First-principles data

With r2SCAN, we obtain for the (11-20) surface of SrCaSi4 (P-3m1) (7.8 Å film) a surface formation energy of 0.76 J/m2.
With HSE12s, we obtain for Y5Pd4In(110) (P4/mmm) (9.9 Å film) a WF of 3.19 eV.
Calculations on AgCu4(101) (P4/nmm) (10.7 Å film) with HSE06 yield a WF of 4.27 eV.
Calculations on the Ga_Tl defect in TlIn5S6 (P2_1/m) (1 in 4) with r2SCAN yield a lattice constant a of 8.855 Å, a unit-cell parameter b of 3.939 Å, a c of 17.68 Å, a ⟨d_NN⟩ (dopant site, 13-fold coordination) of 3.634 Å and an atomic volume change ΔΩ/Ω_0 of -0.437 %.
With HSE06+D3(BJ), we obtain for the V_O^{0} defect (site 6 of 8) in ordered Cd0.5Zn0.5Sn3O4 (Pm) (32-atom cell) a density of states N(E) averaged over approximately E_F ± 0.4 eV of 0.087 states/eV per atom.
With PET-OMAD-S (machine-learned potential), we obtain for Ti4MoIr5 (P4/mmm) a formation enthalpy of -0.70 eV/atom.
Calculations on NbCo2Al3(110) (P4/mmm) (4.0 Å film) with HSE06 yield a density of states N(E) averaged over approximately E_F ± 0.2 eV of 0.365 states/eV per atom.
With PBEsol, we obtain for a (100) slab of Ru4Ni3 (about 8 Å thick ({221} on the underlying cubic axes), with Fe for the outermost Ru) a net spin moment of 0.50 Bohr magnetons per atom.
With MACE-MPA-0 (machine-learned potential), we obtain for Sn2GeSi (P-3m1) a C44 of 22.70 GPa, a Poisson's ratio from the Hill-averaged bulk and shear moduli of 0.326, a Vickers hardness H_V from an empirical formula of 2.985 GPa, a polycrystalline longitudinal elastic wave velocity v_l of 3.930 km s⁻¹, a transverse wave speed c_T in a polycrystalline solid of 1.999 km s⁻¹ and an elastic Debye temperature θ_D of 218.7 K.
With SevenNet-0 (machine-learned potential), we obtain for Rb2IrO2F4(110) (C2/m) (15.5 Å film) a surface formation energy of 0.23 J/m2.
Calculations on Sc7Ge2Te2 (Imm2) with r2SCAN yield an atomic volume of 22.5 Å^3/atom.
With DD-RSH-CAM, we obtain for vacancy-ordered double perovskite cesium hexaiodotellurate(IV) a calculated largest spacing between adjacent energy levels near the Fermi level of 2.697 eV and a calculated energy gap between occupied and unoccupied states of 2.697 eV. Measurements on Cs2TeI6 (Fm-3m) find a band gap of 1.5 eV (indirect).